Calculated properties

[r²SCAN] delta-AuSn [P63/mmc], V substituting for Au, 1 in 16 (remark: doubtful): density of states within about 0.4 eV of the Fermi level = 0.362 states/eV per atom, net spin moment of the cell = 3.597 μB
[HSE06] Sn2Si5C [Pm], As substitutional on C (AsC), substitution level 1/4: density of states within about 0.4 eV of the Fermi level = 0.140 states/eV per atom